Compound  Space group  System  Method  Remark  Result
hexagonal perovskite RbMgH3  P63/mmc  holes  HSE06+SOC  -  highest power factor over relaxation time (300 K) 12 ×10¹⁰ W/(m K² s); highest power factor over relaxation time (600 K) 30 ×10¹⁰ W/(m K² s); highest power factor over relaxation time (900 K) 40 ×10¹⁰ W/(m K² s)
pyrite-type silicon diarsenide  Pa-3, cubic  n-type conduction  HSE06+SOC  -  highest power factor over relaxation time (900 K) 0.048 ×10¹⁰ W/(m K² s)
stannite Ag<sub>2</sub>CdSnSe<sub>4</sub>  -  n-type conduction  r2SCAN+SOC  The undoped crystal's own electrons and holes change the coefficient by 10 μV/K or more up to 10¹⁸ per cm³ at 600 K and up to 10¹⁹ at 900 K, and the second set's often at heavier doping and lower temperature too. Those values hang on the gap, and on giving electrons and holes the same relaxation time. r2SCAN usually makes a gap too narrow. HSE06 gives these bands a gap of 0.65 eV  highest power factor over relaxation time (with a coefficient of at least 100 microvolt per K, 600 K) 2.3 ×10¹⁰ W/(m K² s); highest power factor over relaxation time (with a coefficient of at least 100 microvolt per K, 900 K) 4.6 ×10¹⁰ W/(m K² s)
DyAgTe<sub>2</sub>  P-42<sub>1</sub>m, tetragonal  free holes  HSE06 hybrid DFT  -  highest power factor over relaxation time (with a coefficient of at least 100 microvolt per K, 300 K) 2.6 ×10¹⁰ W/(m K² s); highest power factor over relaxation time (with a coefficient of at least 100 microvolt per K, 600 K) 26 ×10¹⁰ W/(m K² s)
Ga(IO3)3  P63  electrons  r2SCAN+SOC  -  highest power factor over relaxation time (300 K) 9.5 ×10¹⁰ W/(m K² s); highest power factor over relaxation time (600 K) 11 ×10¹⁰ W/(m K² s); highest power factor over relaxation time (900 K) 12 ×10¹⁰ W/(m K² s)
NbNiAs  Pnma, orthorhombic  free holes  HSE06+SOC  -  highest power factor over relaxation time (300 K) 16 ×10¹⁰ W/(m K² s); highest power factor over relaxation time (600 K) 33 ×10¹⁰ W/(m K² s); highest power factor over relaxation time (900 K) 28 ×10¹⁰ W/(m K² s)
CaSn<sub>2</sub>S<sub>3</sub>  I4/mmm, tetragonal  n-type conduction  HSE06+SOC  -  highest power factor over relaxation time (with a coefficient of at least 100 microvolt per K, 900 K) 37 ×10¹⁰ W/(m K² s)
SrNb2O6  C2/m  electrons  r2SCAN+SOC  -  highest power factor over relaxation time (300 K) 7.7 ×10¹⁰ W/(m K² s); highest power factor over relaxation time (600 K) 23 ×10¹⁰ W/(m K² s); highest power factor over relaxation time (900 K) 34 ×10¹⁰ W/(m K² s)
HfS3  Cmcm  holes  r2SCAN+SOC  The undoped crystal's own electrons and holes change the coefficient by 10 μV/K or more up to 10¹⁸ per cm³ at 900 K, and the second set's often at heavier doping and lower temperature too. Those values hang on the gap, and on giving electrons and holes the same relaxation time. r2SCAN usually makes a gap too narrow. HSE06 gives these bands a gap of 1.79 eV  highest power factor over relaxation time (300 K) 8.3 ×10¹⁰ W/(m K² s); highest power factor over relaxation time (600 K) 27 ×10¹⁰ W/(m K² s); highest power factor over relaxation time (900 K) 44 ×10¹⁰ W/(m K² s)
DyCuPb  P63mc  holes  r2SCAN+SOC  The undoped crystal's own electrons and holes change the coefficient by 10 μV/K or more up to 10²⁰ per cm³ at 300 K, up to 10²⁰ at 600 K and up to 10²¹ at 900 K, and the second set's often at heavier doping and lower temperature too. Those values, of which some even have their sign reversed, hang on the overlap, and on giving electrons and holes the same relaxation time. r2SCAN can close a real gap. In the DFT code and without spin-orbit coupling, HSE06 gives these bands no gap  highest power factor over relaxation time (300 K) 0.20 ×10¹⁰ W/(m K² s); highest power factor over relaxation time (600 K) 0.75 ×10¹⁰ W/(m K² s); highest power factor over relaxation time (900 K) 1.0 ×10¹⁰ W/(m K² s)
Al<sub>2</sub>Si<sub>4</sub>O<sub>10</sub>(O<sub>2</sub>)  P-1, triclinic  free holes  HSE06+SOC  The holes are so heavy that they may hop rather than move in bands, which the calculation assumes  highest power factor over relaxation time (300 K) 0.25 ×10¹⁰ W/(m K² s); highest power factor over relaxation time (600 K) 0.12 ×10¹⁰ W/(m K² s); highest power factor over relaxation time (900 K) 0.084 ×10¹⁰ W/(m K² s)
SrBi<sub>2</sub>O<sub>4</sub>  C2/m, monoclinic  n-type conduction  HSE06+SOC  -  highest power factor over relaxation time (300 K) 11 ×10¹⁰ W/(m K² s); highest power factor over relaxation time (600 K) 21 ×10¹⁰ W/(m K² s); highest power factor over relaxation time (900 K) 30 ×10¹⁰ W/(m K² s)